Simulation summary

compound  space group  case  functional  result
NbMo2CrN2  P4mm, #99  (001) plane strained biaxially by +2%  SevenNet-0 (machine-learned potential)  volume 12 Å³ per atom
LaAu5  P6/mmm  on the lattice of PuAu5  r2SCAN  single-crystal elastic constant C33 189.5 GPa; single-crystal elastic constant C44 22.99 GPa; ν (Hill average) 0.393; polycrystalline longitudinal elastic wave velocity v_l 3.366 km s⁻¹; aggregate shear-wave velocity V_S 1.412 km s⁻¹; Debye temperature derived from elastic moduli 172.8 K
GeGaBiSe  P3m1  -  SCAN  direction-averaged hole mass m_h (harmonic mean) 0.257 m_e
ordered Ba2Sr0.5Ca0.5NBi  Cmmm, #65  -  SOGGA  formation enthalpy -0.9 eV/atom